## TiCuNi3Al [Amm2]
MACE-MPA-0 (machine-learned potential) results
polycrystalline shear modulus in the Voigt-Reuss-Hill approximation: 52.81 GPa
Hill Young's modulus EH: 142.6 GPa
νH: 0.350
longitudinal sound velocity vl (polycrystalline): 5.674 km/s
polycrystalline transverse sound velocity: 2.724 km/s
Debye temperature from elastic constants: 395.8 K